MACE-MPA-0 (machine-learned potential) gives Al2 Ni1 Rh1 (Fm-3m) a longitudinal acoustic velocity (polycrystalline average) of 6.198 km/s, a polycrystalline transverse sound velocity of 3.028 km/s and a Debye temperature from elastic constants of 431.1 K.

MACE-MPA-0 (machine-learned potential) predicts that Fe7 La1 O12 (Im-3) has a longitudinal acoustic velocity (polycrystalline average) of 6.559 km/s, a polycrystalline transverse sound velocity of 3.196 km/s and a Debye temperature from elastic constants of 481.4 K.

r2SCAN meta-GGA gives Al4 As5 Ga1 (I-4m2) a longitudinal acoustic velocity (polycrystalline average) of 5.823 km/s, a polycrystalline transverse sound velocity of 3.361 km/s and a Debye temperature from elastic constants of 391.6 K.

DFT (PBEsol) gives Co4 Ni1 Rh1 Ru2 (P4/mmm) a longitudinal acoustic velocity (polycrystalline average) of 6.435 km/s, a polycrystalline transverse sound velocity of 3.668 km/s and a Debye temperature from elastic constants of 539.1 K.

r2SCAN meta-GGA gives CsRbAgBi (Amm2) a longitudinal acoustic velocity (polycrystalline average) of 2.010 km/s, a polycrystalline transverse sound velocity of 0.999 km/s and a Debye temperature from elastic constants of 95.73 K.

PET-OMAD-S (machine-learned potential) gives Al4NP2Sb (Ima2) a longitudinal acoustic velocity (polycrystalline average) of 6.284 km/s, a polycrystalline transverse sound velocity of 3.350 km/s and a Debye temperature from elastic constants of 416.0 K.

GFN1-xTB (tight binding) predicts that Cu7 W1 (Fm-3m) has a longitudinal acoustic velocity (polycrystalline average) of 3.637 km/s, a polycrystalline transverse sound velocity of 1.620 km/s and a Debye temperature from elastic constants of 222.7 K.

r2SCAN meta-GGA predicts that Co3 Fe1 Mn4 (P4/mmm) (remark: doubtful) has a longitudinal acoustic velocity (polycrystalline average) of 6.065 km/s, a polycrystalline transverse sound velocity of 3.534 km/s and a Debye temperature from elastic constants of 515.2 K.

PET-OMat-S (machine-learned potential) gives Br6 Fe1 Na1 Rb2 (Fm-3m) (on the lattice of Cs2NaFeBr6) a longitudinal acoustic velocity (polycrystalline average) of 2.689 km/s, a polycrystalline transverse sound velocity of 1.432 km/s and a Debye temperature from elastic constants of 146.5 K.

PET-MAD-S 1.6 (machine-learned potential) gives Al1 Hg2 La1 (Fm-3m) a longitudinal acoustic velocity (polycrystalline average) of 2.895 km/s, a polycrystalline transverse sound velocity of 0.943 km/s and a Debye temperature from elastic constants of 110.7 K.

r2SCAN meta-GGA gives TiMo15 (Pm-3m) a longitudinal acoustic velocity (polycrystalline average) of 6.592 km/s, a polycrystalline transverse sound velocity of 3.542 km/s and a Debye temperature from elastic constants of 471.3 K.

MACE-MPA-0+D3(BJ) (machine-learned potential) gives Co1 Li1 Si1 Zr1 (F-43m) (on the lattice of LiZrIrSi) a longitudinal acoustic velocity (polycrystalline average) of 5.783 km/s, a polycrystalline transverse sound velocity of 3.647 km/s and a Debye temperature from elastic constants of 490.7 K.

PET-OMAD-S (machine-learned potential) predicts that BaYAg4 (F-43m) has a longitudinal acoustic velocity (polycrystalline average) of 3.116 km/s, a polycrystalline transverse sound velocity of 1.328 km/s and a Debye temperature from elastic constants of 158.2 K.

HSE06 hybrid DFT gives half-Heusler ZrPtPb a longitudinal acoustic velocity (polycrystalline average) of 4.242 km/s, a polycrystalline transverse sound velocity of 2.278 km/s and a Debye temperature from elastic constants of 269.2 K.

DFT (PBEsol) predicts that Al3 Ga1 P2 Sb2 (Amm2) has a longitudinal acoustic velocity (polycrystalline average) of 5.451 km/s, a polycrystalline transverse sound velocity of 3.066 km/s and a Debye temperature from elastic constants of 350.2 K.

PET-OMAD-S (machine-learned potential) gives cobalt phosphoselenide (P2_13) (on the lattice of CoPS) a longitudinal acoustic velocity (polycrystalline average) of 7.408 km/s, a polycrystalline transverse sound velocity of 4.159 km/s and a Debye temperature from elastic constants of 590.6 K.

CHGNet 0.3.0 (machine-learned potential) predicts that Ba2 Ca1 Mn1 O6 (Fm-3m) has a longitudinal acoustic velocity (polycrystalline average) of 5.327 km/s, a polycrystalline transverse sound velocity of 2.691 km/s and a Debye temperature from elastic constants of 363.6 K.

PET-OMat-S (machine-learned potential) predicts that Au4 Ba1 Sn1 (F-43m) has a longitudinal acoustic velocity (polycrystalline average) of 2.634 km/s, a polycrystalline transverse sound velocity of 0.697 km/s and a Debye temperature from elastic constants of 82.87 K.

DFT (PBEsol) gives Al1 Cu1 Pt2 (Cmmm) a longitudinal acoustic velocity (polycrystalline average) of 4.758 km/s, a polycrystalline transverse sound velocity of 2.393 km/s and a Debye temperature from elastic constants of 334.3 K.

PET-OMat-S (machine-learned potential) predicts that Cu1 Nb3 (Pm-3n) has a longitudinal acoustic velocity (polycrystalline average) of 5.289 km/s, a polycrystalline transverse sound velocity of 2.614 km/s and a Debye temperature from elastic constants of 340.5 K.

MACE-MPA-0 (machine-learned potential) predicts that cubic caesium lead chloride has a longitudinal acoustic velocity (polycrystalline average) of 2.979 km/s, a polycrystalline transverse sound velocity of 1.591 km/s and a Debye temperature from elastic constants of 157.3 K. As measured, it has a longitudinal speed of sound of 2.594 km/s (cubic perovskite, 323 K, isotropic Hill average from single-crystal constants, pulse ultrasonic elastic constants), a transverse speed of sound of 1.166 km/s (cubic perovskite, 323 K, isotropic Hill average from single-crystal constants, pulse ultrasonic elastic constants) and a Debye temperature of 119 K (cubic perovskite, 323 K, from elastic constants, from Hill average velocities, pulse ultrasonic elastic constants).

CHGNet 0.3.0 (machine-learned potential) predicts that Cd1 O4 Sc2 (Fd-3m) (at 4 GPa) has a longitudinal acoustic velocity (polycrystalline average) of 6.396 km/s, a polycrystalline transverse sound velocity of 2.730 km/s and a Debye temperature from elastic constants of 390.4 K.

MACE-MPA-0 (machine-learned potential) gives Co5 Ni1 Se8 (F-43m) a longitudinal acoustic velocity (polycrystalline average) of 4.717 km/s, a polycrystalline transverse sound velocity of 2.377 km/s and a Debye temperature from elastic constants of 305.8 K.

DFT (PBEsol) predicts that Co1 Cu1 Ti2 (P4/mmm) has a longitudinal acoustic velocity (polycrystalline average) of 5.515 km/s, a polycrystalline transverse sound velocity of 2.235 km/s and a Debye temperature from elastic constants of 317.8 K.